Formula & Space group & Case & Functional & Remark & Result & observed \\
\hline
Ca2LaIr & Pnma & (010) surface, 9.6 Å film & mBEEF & - & work function φ 2.68 eV & - \\
triclinic Os1 P12 Ru2 & No. 1 & - & r²SCAN+rVV10 & doubtful & m$_{h}$* (harmonic average over directions) 0.583 m0 & - \\
InGaZnO4 & R3m & Co substituting for Ga, 1 in 4 & GGA-PBEsol & doubtful & calculated widest band gap in the vicinity of the Fermi level 0.401 eV & undoped InGaZnO4 (R-3m): band gap 3.5 eV (single crystal) \\
orthorhombic Al1 Ba1 Pd2 & No. 59 & - & PET-MAD-S 1.6 (machine-learned potential) & without LO-TO splitting & highest phonon wavenumber at q = 0 (without LO–TO splitting) 288 cm^-1 & - \\
Au5 Sc1 & - & (010) surface slab, ~8 Å thick & HSE & - & DOS within ~0.2 eV of E$_{F}$ 0.353 states/eV per atom & - \\
hexagonal Al3 Au2 Hf3 Ir1 & No. 189 & - & HSE & - & DOS within ~0.2 eV of E$_{F}$ 0.362 states/eV per atom & - \\
tetragonal ordered Ba$_{1.5}$Ca$_{0.5}$Mg & No. 123 & - & HSE & doubtful: it includes the strain energy of another functional's geometry & ΔH$_{f}$ -0.04 eV/atom & - \\
rhombohedral Au1 Sb1 Sn1 & No. 146 & Zn atom occupying an Au lattice site (ZnAu) (site 1 of 3), substituted fraction x = 1/12 & r²SCAN+SOC & - & DOS within ~0.4 eV of E$_{F}$ 0.420 states/eV per atom & - \\
tetragonal Pd4 Si2 Sr1 & No. 136 & - & GGA-PBEsol & - & elastic constant C$_{33}$ 211.1 GPa; elastic constant C$_{44}$ 72.46 GPa; Poisson's ratio (Voigt–Reuss–Hill average) 0.325; longitudinal wave speed c$_{L}$ in a polycrystal 5.136 km/s; v$_{t}$ (polycrystal) 2.615 km/s; Debye temperature Θ$_{D}$ from the average sound velocity 342.3 K & - \\
tetragonal C2 N3 Nb2 Ti3(0 0 1) surface & No. 139 & 10.8 Å slab & HSE & doubtful: it includes the strain energy of another functional's geometry & surface energy per unit area 2.00 J/m² & - \\
Ti2Rh6B & Fm-3m & neutral O interstitial, 36-atom cell & GGA-PBEsol & - & DOS within ~0.4 eV of E$_{F}$ 0.568 states/eV per atom & - \\
triclinic Al11 La1 Pd1 & No. 2 & neutral O at an interstitial site (O$_{i}$), 26-site supercell & r²SCAN+rVV10 & - & DOS within ~0.4 eV of E$_{F}$ 0.359 states/eV per atom & - \\
monoclinic Cr1 Mg3 N4 & No. 12 & - & HSE & - & mean nearest-neighbour (NN) distance of chromium for a coordination number of 4 1.728 Å & - \\
tetragonal Ga3 Nb1 Ti4(1 0 1) surface & No. 140 & 4.5 Å slab & GGA-PBEsol & - & surface energy per unit area 1.99 J/m² & - \\
TaTi3Mo2Pt2 & I4mm & - & OFR2 & doubtful: it includes the strain energy of another functional's geometry & ΔH$_{f}$ -0.58 eV/atom & - \\
InGa2AlSb4 & P-4m2 & neutral In-on-Al antisite, 32-atom cell, from the pure elements & r²SCAN+rVV10 & - & ΔE$_{f}$ 0.13 eV & - \\